First-principles data

compound & space group & system & method & remark & result \\
\hline
gaseous Ta(OH) & - & name: hydroxotantalum & ωB97X-D3(BJ) & - & net Hirshfeld charge on the Ta atom 0.09 e; net Hirshfeld charge of the hydroxide ligand -0.09 e; spin population (Hirshfeld) of the tantalum atom 2.00; Hirshfeld spin population of the OH ligand 0.00 \\
amorphous SiO2 layer on beta-Ga2O3(010) & - & O atom (bonded to 3 Ga at 1.83 to 1.93 Å; 2.2 Å into the β-Ga2O3 from the interface) in a stack & HSE06 ΔSCF & atoms' shifts narrowly missed their lab check; one small model of the interface & O 1s core-level shift relative to the mean binding energy inside the β-Ga2O3 0.00 eV \\
a-InGaZnO4 (cooling rate 270 K/ps) & - & In atom (with a share of the trapped electrons; neighbours O at 2.09, 2.22, 2.25 and 2.26 Å; nearest metal In at 2.68 Å; 2.05 Å from the defect) at an O vacancy (charge 0; the missing O was bonded to 3 In and 1 Ga; nearest metals In at 1.5 Å, In at 2.1 Å, In at 2.4 Å, Ga at 2.8 Å and In at 3.7 Å) & r²SCAN & not checked against measurements; a learned potential made the glass; with the core hole its sign may differ & initial-state contribution to the In 1s binding energy shift from the average over In atoms in the defect-free film 0.45 eV; initial-state contribution to the In 1s binding energy shift, referenced to the same atom with no defect present 0.30 eV \\
OH-terminated amorphous SiO2 (4.1 OH nm⁻²) & - & inhibitor layer of p-toluidine (bound by toluidine + OH* → C7H8N* + H2O), 1.45 nm² periodic slab model & HSE06-D3(BJ)//r2SCAN+rVV10 & r2SCAN+rVV10 missed its lab check on layers' densities and losses; one patch of a glass that a learned potential made; the full layer is unfavourable at 200 °C and 100 Pa; the slab has a lower form; this layer may not form & ΔE_rxn per added molecule, 2.8 → 3.4 nm⁻² -0.01 eV; ΔE_rxn per added molecule, 3.4 → 4.1 nm⁻² 0.94 eV \\
wurtzite AlN & P63mc & - & HSE & - & Al–N interatomic distance (3 closest N neighbours) 1.89 Å; harmonic aluminum–nitrogen stretch constant for the 3 closest nitrogen atoms 8.8 eV/Å²; Al–N distance (4th nearest N atom) 1.90 Å; spring constant along the line from aluminum to the 4th closest nitrogen atom 7.9 eV/Å² \\
gas-phase reaction SiCl3(CH2CH2CH3) + Si(OCH3)(OSiH3)3 → Si(OSiH3)3(OSiCl2(CH2CH2CH3)) + CH3Cl & - & second reactant: a molecular model of a methoxy group; surface modeled: silica & transition-state theory with Eckart tunneling on PBE0-D3(BJ)//ωB97X-D3(BJ) & not checked against measurements & log10 k_HPL at 100 °C (k in cm³/molecule/s) -50.5; log10 k_HPL at 200 °C (k in cm³/molecule/s) -43.5; log10 k_HPL at 300 °C (k in cm³/molecule/s) -38.8; log10 k_HPL at 400 °C (k in cm³/molecule/s) -35.5 \\
clean ruthenium (0001) surface & - & reaction Hf(NO3)4 → HfN4O12* (with its ring open) at a full inhibitor layer of acetic acid (bound by AcOH → C2H3O2* + ½ H2; 7.6 per nm²), less one molecule per cell,, 1.57 nm² periodic slab model & rev-vdW-DF2//r2SCAN+rVV10 & not checked against measurements & adsorbed-product state energy with respect to the isolated reactants -1.72 eV \\
C & Fd-3m, cubic & substitutional lithium impurity (LiC), neutral defect with 3 unpaired electrons & r²SCAN & rough, as an atom is too loosely held to be harmonic & on-site force constant of Li along the softest direction 12.1 eV/Å²; middle eigenvalue of the on-site force-constant matrix of Li 12.1 eV/Å²; on-site force constant of Li along the stiffest direction 16.3 eV/Å² \\
gas-phase DEA channel InBr$_{3}$(thf) + e⁻ → Br⁻ + InBr$_{2}$(thf) & - & thf: tetrahydrofuran & B2GP-PLYP-D3(BJ)//ωB97X-D3(BJ) & not checked against measurements & 0 K thermochemical threshold energy 0.22 eV \\
SiH3 adsorbed on OH-terminated amorphous HfO2 (6.7 OH nm⁻²) & - & coverage 0.84 × 10¹⁴ cm⁻², molecular state & r2SCAN+rVV10 & one small patch, and a learned potential made the glass & sum of the net atomic Bader charges over the adsorbate 0.83 e; adsorption-induced vacuum level shift -0.04 eV; absolute Hirshfeld spin moment of the adsorbate 0.01 μB \\
amorphous In-Ga-Zn oxide (In:Ga:Zn = 1:1:2) & - & Zn atom (bonded to 4 O; to 5 O without the defect; 2.25 Å from the defect) at an O vacancy (charge 0; the missing O was bonded to 1 In, 1 Ga and 2 Zn; nearest metals In at 1.5 Å, Zn at 2.2 Å, Zn at 2.3 Å, Ga at 2.7 Å and Zn at 3.5 Å) & HSE06 on r2SCAN geometries & such values missed their lab check; a learned potential made the glass & C_Q(⁶⁷Zn) -22.7 MHz \\
CHCCHCHC(a) → CHCCH(a) + CHC(a) on the copper (111) surface & - & - & RPBE//rev-vdW-DF2 & not checked against measurements & ΔrE for separately adsorbed species 1.22 eV \\
YF + O channel of gas-phase YOF dissociation & - & - & ωB97M-V//ωB97X-D3(BJ) & not checked against measurements & ΔE_diss(0 K) 6.05 eV \\
Mo(110) with half a monolayer of O adsorbed at three-fold hollows in a (2×1) pattern & - & O atom (in C5MoO5; bonded to C, and to Mo of the surface; O-C 1.18 Å, O-surface Mo 2.46 Å) of reacted Mo(CO)6 (split into C5MoO5 (on Mo and O) and CO (on Mo)), coverage = 0.89/nm2 & r2SCAN+rVV10 & other products may be lower & height relative to the topmost heavy atom of the surface before adsorption 1.3 Å \\
non-crystalline In–Ga–Zn oxide with [In]:[Ga]:[Zn] = 1:3:2 & - & O atom (neighbours Ga at 1.85 Å (which has 4 O), Ga at 1.88 Å (4 O), In at 2.12 Å (5 O); 2.57 Å from the defect) at an O vacancy (charge 0; the missing O was bonded to 1 In, 1 Ga and 1 Zn; nearest metals Zn at 1.5 Å, Ga at 1.6 Å, In at 2.5 Å, Ga at 3.1 Å and Ga at 3.1 Å) & LAK on r2SCAN geometries & such values missed their lab check; a learned potential made the glass & ¹⁷O quadrupolar coupling constant C_Q 5.44 MHz; quadrupole asymmetry parameter η 0.57 \\
iron–oxygen vacancy pair (Fe on the Ti site) located at the 180° (100) domain boundary in tetragonal PbTiO3 & - & pseudomorphic to SrTiO3 in a and b, two-site defect carrying charge +1 at (0.5, 0.5, 0.5) and (0, 0.5, 0.5) in the high-symmetry nonpolar cell, 1 per 65 Å² of DW, motion in the flat-wall approximation & HSE06 on r2SCAN+rVV10 geometries & not checked against measurements; uncorrected for its images' field, which can attract the wall; may not be converged with the cell's length & Ea for the wall step through the defect, easier direction 0.131 eV; migration barrier for the domain-wall step through the defect, harder direction 0.432 eV; Ea for domain-wall motion past the defect (overall, easy direction) 0.800 eV; overall energy barrier for the domain wall to pass the defect, harder direction 0.801 eV \\
scission of chemisorbed SiClI into adsorbed SiI and adsorbed Cl on CsCl-type RuSi(110) with Ru/Si termination & - & - & RPBE//rev-vdW-DF2 & not checked against measurements & ΔrE for separately adsorbed species 0.45 eV \\
2H-phase WSe2 (P63/mmc) with 12.5% substitution of Nb for W (dopant density 2.0×10²¹ cm⁻³) & - & bulk layered structure, periodically repeated neutral impurities, r2SCAN+rVV10 lattice of the pure host, spin-orbit coupling not included & TASK on r2SCAN+rVV10 geometries & not checked against measurements & total magnetic moment per dopant 0.11 μB; spin magnetic moment at the Nb site 0.02 μB; contribution of Nb's neighbours to the magnetic moment 0.00 μB \\
the gas-phase reaction TePh2 → TePh + Ph & - & - & a collision-limit estimate on ωB97M(2)//PBE0-D3(BJ) & not checked against measurements & upper limit of log10 k∞ (k∞ in s⁻¹) at 200 °C -11.3; upper limit of log10 k∞ (k∞ in s⁻¹) at 300 °C -6.0; upper limit of log10 k∞ (k∞ in s⁻¹) at 400 °C -2.2 \\
parallel-aligned GaSe homobilayer with AbbA-BccB stacking order & - & stacking written from the bottom layer up, anion sites capitalized, field D/ε0 applied normal to the layers, positive toward the top, no relaxation in the field, top vacuum referenced to bottom vacuum after subtracting the applied potential ramp & rev-vdW-DF2 & not checked against measurements & potential step under an external out-of-plane electric field of 2 V/nm 2723.4 mV \\
vacuum-separated ZrO2 (100) slab containing 8 cation planes and constructed from the tetragonal structure (space group P42/nmc) & - & Miller indices referred to a 3.6 × 3.6 × 5.2 Å cell, clean surface & one-shot HSE06 on r2SCAN+rVV10 orbitals and geometries & not checked against measurements; the film left that phase as it relaxed, and what it became depends on the search & slab energy in excess of the bulk crystal divided by the total area of both surfaces 1.165 J m⁻²; energy above the bulk monoclinic (P21/c) polymorph 436.6 meV per cation \\
formation of the SH⁻ fragment ion from gas-phase Zn(SH)2⁻ by neutral loss of Zn(SH) & - & - & ωB97M-V//ωB97X-D3(BJ) & not checked against measurements & 0 K dissociation energy 1.98 eV \\
the gas-phase dissociative ionization e⁻ + BCl2(dmae) → BCl(dmae)⁺ + Cl + 2 e⁻ & - & dmae: 2-dimethylaminoethoxo & r2SCAN-D4//ωB97X-D3(BJ) & not checked against measurements & 0 K thermochemical threshold energy 9.42 eV \\
interstitial Co atom in amorphous hydrogenated silicon nitride, a-SiN:H, containing 20 at.% H & - & charge state 0, averaged over the lowest-energy site in each cell & HSE06 on r2SCAN geometries & not checked against measurements; the glass is a bond-switching model; the glass settled further in some cells & solution energy relative to an isolated Co atom -1.85 eV \\